Calculated properties

With r²SCAN with half a core hole, we obtain for an O atom (neighbours In at 2.04 Å (which has 5 O), In at 2.08 Å (5 O), In at 2.15 Å (6 O)) in amorphous In-Ga-Zn oxide (In:Ga:Zn = 4:2:3) (defect-free, quenched sample 3, rearranged to a lower form, 1 eV broadening, energy scale calibrated to ZnO's measured peak) (remark: not checked against measurements; a learned potential made the glass) an O K-edge XAS peak cross-section (1st of 2 peaks) of 1.07 Mb and a maximum cross-section σ_max of O K-edge absorption peak 2 of 2 of 0.97 Mb. With LAK with a full core hole on r²SCAN geometries, we obtain for an O atom (neighbours In at 2.09 Å (which has 4 O), In at 2.16 Å (6 O), In at 2.17 Å (6 O), In at 2.39 Å (6 O)) in amorphous InGaZnO4 (cooled at 3 K/ps) (defect-free, quenched sample 3, 1 eV broadening, energy scale calibrated to ZnO's measured peak) (remark: not checked against measurements; a learned potential made the glass) an O K-edge XAS peak cross-section (1st of 3 peaks) of 0.83 Mb, a maximum cross-section σ_max of O K-edge absorption peak 2 of 3 of 0.81 Mb and an oxygen K-edge X-ray absorption cross section at peak 3 of 3 of 0.36 Mb. Calculations on an O atom (neighbours Zn at 1.95 Å (which has 4 O), Zn at 1.97 Å (5 O), Zn at 2.16 Å (5 O), In at 2.17 Å (6 O)) in amorphous ternary oxide containing indium and zinc in a mole ratio of 1 to 1 (defect-free, quenched sample 3, 1 eV broadening, energy scale calibrated to ZnO's measured peak) with r²SCAN with half a core hole (remark: not checked against measurements; a learned potential made the glass) yield an O K-edge XAS peak cross-section (1st of 3 peaks) of 0.86 Mb, a maximum cross-section σ_max of O K-edge absorption peak 2 of 3 of 0.89 Mb and an oxygen K-edge X-ray absorption cross section at peak 3 of 3 of 0.89 Mb. Calculations on an O atom (neighbours Ga at 1.85 Å (which has 4 O), Ga at 1.94 Å (4 O), Ga at 1.98 Å (4 O); 2.43 Å from the defect) at an O vacancy (charge +2; the missing O was bonded to 2 In and 1 Ga; nearest metals Ga at 2.0 Å, Ga at 2.4 Å, In at 2.4 Å, In at 3.0 Å and Ga at 3.0 Å) in amorphous oxide with a metal composition of In:Ga:Zn = 1:3:2 (1 eV broadening, energy scale calibrated to ZnO's measured peak) with LAK with a full core hole on r²SCAN geometries (remark: not checked against measurements; a learned potential made the glass; includes a lasting rearrangement of the glass) yield an O K-edge XAS peak cross-section (1st of 4 peaks) of 1.19 Mb, a maximum cross-section σ_max of O K-edge absorption peak 2 of 4 of 1.10 Mb, an oxygen K-edge X-ray absorption cross section at peak 3 of 4 of 0.32 Mb and an oxygen K-edge X-ray absorption cross section at peak 4 of 4 of 0.32 Mb. With r²SCAN with a full core hole, we obtain for an O atom (neighbours Ga at 1.86 Å (which has 5 O), Ga at 1.90 Å (5 O), Ga at 1.92 Å (5 O)) in Ga2O3 in the amorphous state (defect-free, quenched sample 1, 1 eV broadening, energy scale calibrated to ZnO's measured peak) (remark: not checked against measurements; a learned potential made the glass) an O K-edge XAS peak cross-section (1st of 2 peaks) of 1.36 Mb and a maximum cross-section σ_max of O K-edge absorption peak 2 of 2 of 0.90 Mb. Calculations on the mean spectrum of 8 random O atoms in amorphous oxide with a metal composition of In:Ga:Zn = 2:2:1 (defect-free, quenched sample 3, 1 eV broadening, energy scale calibrated to ZnO's measured peak) with LAK with a full core hole on r²SCAN geometries (remark: not checked against measurements; a learned potential made the glass) yield an O K-edge XAS peak cross-section (1st of 2 peaks) of 0.94 Mb and a maximum cross-section σ_max of O K-edge absorption peak 2 of 2 of 0.67 Mb. Calculations on an O atom (neighbours In at 2.10 Å (which has 5 O), In at 2.16 Å (4 O), In at 2.26 Å (6 O), In at 2.45 Å (6 O); 2.27 Å from the defect) at an O vacancy (charge +2; the missing O was bonded to 3 In; nearest metals In at 2.1 Å, In at 2.2 Å, In at 2.3 Å, In at 3.2 Å and In at 3.3 Å) in amorphous In-Ga-Zn oxide (In:Ga:Zn = 3:1:1) (1 eV broadening, energy scale calibrated to ZnO's measured peak) with r²SCAN with half a core hole (remark: not checked against measurements; a learned potential made the glass) yield an O K-edge XAS peak cross-section (1st of 3 peaks) of 1.05 Mb, a maximum cross-section σ_max of O K-edge absorption peak 2 of 3 of 0.71 Mb and an oxygen K-edge X-ray absorption cross section at peak 3 of 3 of 0.69 Mb. With r²SCAN with half a core hole, we obtain for the mean spectrum of 8 random O atoms in amorphous In-Ga-Zn oxide (In:Ga:Zn = 1:1:2) (defect-free, quenched sample 3, 1 eV broadening, energy scale calibrated to ZnO's measured peak) (remark: not checked against measurements; a learned potential made the glass) a X-ray absorption cross section at the single peak of the oxygen K edge of 1.18 Mb. Calculations on an O atom (neighbours In at 2.05 Å (which has 5 O), In at 2.09 Å (6 O), In at 2.25 Å (6 O), In at 2.47 Å (6 O)) in amorphous ternary oxide containing indium and gallium in a mole ratio of 3 to 1 (defect-free, quenched sample 1, rearranged to a lower form, 1 eV broadening, energy scale calibrated to ZnO's measured peak) with r²SCAN with half a core hole (remark: not checked against measurements; a learned potential made the glass) yield an O K-edge XAS peak cross-section (1st of 3 peaks) of 0.93 Mb, a maximum cross-section σ_max of O K-edge absorption peak 2 of 3 of 0.85 Mb and an oxygen K-edge X-ray absorption cross section at peak 3 of 3 of 0.90 Mb. With r²SCAN with a full core hole, we obtain for the mean spectrum of 8 random O atoms in amorphous In-Ga-Zn oxide (In:Ga:Zn = 3:1:2) (defect-free, quenched sample 4, 1 eV broadening, energy scale calibrated to ZnO's measured peak) (remark: not checked against measurements; a learned potential made the glass) an O K-edge XAS peak cross-section (1st of 2 peaks) of 0.86 Mb and a maximum cross-section σ_max of O K-edge absorption peak 2 of 2 of 0.77 Mb. Calculations on an O atom (neighbours Zn at 1.93 Å (which has 4 O), Zn at 1.95 Å (4 O), In at 2.14 Å (6 O), Ga at 2.16 Å (5 O); 3.12 Å from the defect) at an O vacancy (charge 0; the missing O was bonded to 1 Ga and 2 Zn; nearest metals Ga at 1.6 Å, Zn at 1.6 Å, Zn at 2.8 Å, Zn at 3.0 Å and Zn at 3.3 Å) in amorphous oxide with a metal composition of In:Ga:Zn = 2:1:1 (1 eV broadening, energy scale calibrated to ZnO's measured peak) with r²SCAN with a full core hole (remark: not checked against measurements; a learned potential made the glass) yield an O K-edge XAS peak cross-section (1st of 4 peaks) of 0.79 Mb, a maximum cross-section σ_max of O K-edge absorption peak 2 of 4 of 0.93 Mb, an oxygen K-edge X-ray absorption cross section at peak 3 of 4 of 0.83 Mb and an oxygen K-edge X-ray absorption cross section at peak 4 of 4 of 0.78 Mb. Calculations on an O atom (neighbours In at 2.08 Å (which has 5 O), Zn at 2.12 Å (5 O), Zn at 2.15 Å (4 O), In at 2.21 Å (5 O); 2.87 Å from the defect) at an O vacancy (charge +2; the missing O was bonded to 2 In and 2 Zn; nearest metals In at 1.6 Å, Zn at 2.8 Å, In at 2.8 Å, Zn at 3.2 Å and Zn at 3.2 Å) in amorphous In-Zn oxide (In:Zn = 1:3) (1 eV broadening, energy scale calibrated to ZnO's measured peak) with r²SCAN with half a core hole (remark: not checked against measurements; a learned potential made the glass; includes a lasting rearrangement of the glass) yield an O K-edge XAS peak cross-section (1st of 4 peaks) of 0.81 Mb, a maximum cross-section σ_max of O K-edge absorption peak 2 of 4 of 0.96 Mb, an oxygen K-edge X-ray absorption cross section at peak 3 of 4 of 0.93 Mb and an oxygen K-edge X-ray absorption cross section at peak 4 of 4 of 0.45 Mb.